Simulation summary

Within PBEsol, migration of P along a Σ3 [1-10](111) symmetric tilt grain boundary in fcc-Rh (remark: the same calculation in r2SCAN missed its lab check) is found to have a segregation energy, E_seg, with respect to the most stable bulk site in Rh (negative for attraction) of -0.08 eV.